Computed values

crystal  space group  system  method  remark  result  experimental value
delafossite silver indium oxide  R-3m  point defect Pd_In, site fraction 1/7  hybrid DFT (HSE06)  doubtful: it includes the strain energy of another functional's geometry  ΔE_sub 3.81 eV  -
ScSrSb  I4/mmm  point defect Sb_Sc×, 30-atom cell, chemical potentials of the pure elements  DFT-PBEsol  -  formation enthalpy -0.24 eV  -
Bi2CsBr7  P-1  point defect V_Br× (site 4 of 7), supercell size: 40 atoms  hybrid DFT (HSE06)  -  theoretical largest Eg near the Fermi energy 1.469 eV; theoretical occupied-unoccupied gap 1.352 eV; total magnetization of the cell 1 μ_B; largest atomic spin magnetic moment 0.315 μ_B  -
CrSrBaO4  P21/m  (100) surface plane, d_slab = 11.1 Å  DFT (r2SCAN)  -  largest atomic spin magnetic moment 1.558 μ_B  -
V2ZrHf2Se10  C2/m  -  r²SCAN+D3(BJ)  -  unit-cell parameter a 13.77 Å; length of lattice vector b 3.636 Å; c lattice constant 13.96 Å; ρ 6.365 g/cm³; avg. NN distance rNN 2.581 Å; ∠(a, c) of the conventional cell 91.37 degrees  -
PtPd3Ge2  C2/c  (001) surface plane, d_slab = 3.8 Å  DFT-PBEsol  -  D(E) averaged from about 0.2 eV below to about 0.2 eV above EF 0.399 states/eV per atom  -
PbMg7S4Se2Te2  I4mm  -  PET-OMat-S (machine-learned potential)  -  ΔHf -1.03 eV atom⁻¹  -
TaTiMg  P4/nmm  (110) surface plane, d_slab = 9.2 Å  r²SCAN+SOC  -  theoretical energy gap 0.00 eV  -
IrP2  P21/c  Sb substituting for P (site 2 of 2), 3.12% Sb  TM  -  theoretical largest Eg near the Fermi energy 0.572 eV; theoretical occupied-unoccupied gap 0.572 eV  undoped IrP2 (P21/c): optical gap = 1.1 eV (300 K, direct)
SnAg  I4/m  (100) surface plane, d_slab = 15.9 Å  DFT (r2SCAN)  -  D(E) averaged from about 0.2 eV below to about 0.2 eV above EF 0.401 states/eV per atom  -
Sn2Cu2Pd  P-6m2  point defect Li_Pd, site fraction 1/6  DFT (r2SCAN)  -  ΔE_sub 0.50 eV  -
AgCu3  C2/m  Pd substituting for Cu (next to 4 Ag and 8 Cu), 8.33% Pd  DFT (r2SCAN)  -  D(E) averaged from about 0.4 eV below to about 0.4 eV above EF 0.279 states/eV per atom  -
YbPd2Pt  P4/mmm  -  PET-OMat-S (machine-learned potential)  -  bulk modulus 146 GPa  -
ordered Hf0.4Zr0.6N  I4/mmm  (110) surface plane, d_slab = 9.1 Å  vdW-DF2  doubtful: it includes the strain energy of another functional's geometry  specific surface energy 1.32 J m-2  -
Al2Ta  Pnma  -  DFT (r2SCAN)  -  D(E) averaged from about 0.4 eV below to about 0.4 eV above EF 0.369 states/eV per atom  -
ordered GeSe0.75Te0.25  P21/m  -  rev-vdW-DF2  -  theoretical direct band gap 0.534 eV  -
InZnPtZr  -  (110) thin film, ≈9-Å-thick layer  DFT-PBEsol  -  unit-cell parameter a 4.629 Å; length of lattice vector b 6.547 Å; avg. NN distance rNN 2.726 Å; z_max − z_min of the atomic positions 8.039 Å  -
IrSrBaO4  Cmcm  -  DFT-PBEsol  -  mean atomic volume 14.4 Å³ per atom  -
triclinic CaGe2O5  -  -  GW (G₀W₀@r²SCAN)  -  50th-percentile optical transition energy 12.37 eV  -
K2MgSnTe4  I-42m  neutral Mg vacancy, 32-atom cell  HSEsol  -  theoretical largest Eg near the Fermi energy 0.910 eV; largest atomic spin magnetic moment 0.320 μ_B  -
BiGaO3  R-3  (11-20) surface, 7.8 Å film  HISS  -  theoretical direct band gap 4.641 eV  -
MnTa  Pm-3m  (110) surface plane, d_slab = 6.4 Å  r²SCAN+SOC  -  net spin moment 0.63 Bohr magnetons per atom  -
CaTlI3  P21/m  sheet, 1 layer  hybrid DFT (HSE06)  -  theoretical direct band gap 4.095 eV; direction-averaged hole mass mh (harmonic mean) 0.763 m_e  -
RuAl5  I4/mcm  Pd substituting for Ru, 1 in 8  DFT (r2SCAN)  -  D(E) averaged from about 0.4 eV below to about 0.4 eV above EF 0.383 states/eV per atom  -